compound  space group  case  theory  remark  result
monoclinic HfO2  P21/c  As on O's site, on the O site with 3 Hf neighbours at a mean 2.08 Å, net spin 0 μB at charge +1 and 1 μB at charge 0  HISS + one-dimensional multiphonon theory with HSE06 coupling  it has rearranged away from the named sites; a lower electronic state was found; one charge is never the lowest (negative U); from an extrapolated curve; near or past the s-wave limit, so it only shows fast capture; depends on where the coupling is taken; such values missed their lab check badly, and real capture can be far faster  direct multiphonon capture cross-section at 300 K (electron capture at charge +1) 4.1e-14 cm²
4H-SiC  P63mc  vacancy of C next to a vacancy of Si, on the hexagonal site of Si and the quasi-cubic site of C, net spin 2 μB at charge 0 and 1 μB at charge -1, in a metastable form at charge -1  HSE06 + one-dimensional multiphonon theory  the spin is unsure; from an extrapolated curve; other routes probably dominate; such values missed their lab check badly, and real capture can be far faster  direct multiphonon capture cross-section at 300 K (electron capture at charge 0) 8e-19 cm²; direct multiphonon capture cross-section at 150 K (electron capture at charge 0) 6e-19 cm²; direct multiphonon capture cross-section at 450 K (electron capture at charge 0) 1.5e-18 cm²; direct multiphonon capture coefficient at 300 K (electron capture at charge 0) 1.6e-11 cm³/s; activation energy of the capture cross-section near 300 K (electron capture at charge 0) 0.03 eV
wurtzite GaN  P63mc  Re on Ga's site, net spin 0 μB at charge +4 and 1 μB at charge +3  DD-r²SCAN + one-dimensional multiphonon theory with HSE06 coupling  an unsure charge correction; other routes probably dominate; the repulsion is overstated; such values missed their lab check badly, and real capture can be far faster  direct multiphonon capture cross-section at 300 K (hole capture at charge +3) 3.5e-24 cm²